Crystal, Space group, Case, Functional, Remark, "Near-Fermi-level density of states (DOS, window half-width ≈ 0.2 eV) [states/eV per atom]"
Hf3C2N, -, "(001) film, about 14 Å thick, with B for the outermost C", PBEsol, -, 0.319
Ta6C5Si, No. 12, "(100)-oriented surface, 14.6-Å-thick slab", PBE, -, 0.409
Ni2Cu3, R-3m, -, PBE, -, 0.666
Hf2Zr2CN3, No. 164, "(11-20)-oriented surface, 4.7-Å-thick slab", LDA, -, 0.705
Y2AlSi2, No. 71, "(100)-oriented surface, 4.1-Å-thick slab", LDA, doubtful, 0.504
BaFeCoAs2, I-4m2, "(100) surface, 7.8 Å film", PBE, doubtful, 1.109
ZrPtSi2, No. 31, "(100)-oriented surface, 8.1-Å-thick slab", LDA, -, 0.364
Cu4Zn, I4/m, "(110) surface, 12.3 Å film", PBE, -, 0.316